[PET-OMAD-S (machine-learned potential)] Pt4Ag3 [R3]: incompressibility = 192 GPa
[GGA-PBEsol] BaVO2H [P4/mmm]: incompressibility = 129 GPa
[rVV10] Bi2Se2Te [Pm]: incompressibility = 35 GPa
[r²SCAN] Au5In [P2/m]: incompressibility = 137 GPa
[PET-OMAD-S (machine-learned potential)] Cs2Cd2SbBi [P4mm]: incompressibility = 17 GPa
[PET-MAD-S 1.6 (machine-learned potential)] ScZr2Ag3Al3 [Amm2]: incompressibility = 104 GPa
[rev-vdW-DF2] CaMgPF [P4/nmm]: incompressibility = 59 GPa
[PET-OMAD-S (machine-learned potential)] Sc3Cu2Li [P4/mmm]: incompressibility = 54 GPa
[rVV10] FeRh4ZnPb2 [P4/mmm]: incompressibility = 143 GPa
[PET-OMAD-S (machine-learned potential)] Pd5Sn [Pmmn]: incompressibility = 179 GPa
[PET-OMat-S (machine-learned potential)] Y2Cr2B3 [C2/m]: incompressibility = 106 GPa
[r²SCAN] MgB2Te4 [I4/m]: incompressibility = 27 GPa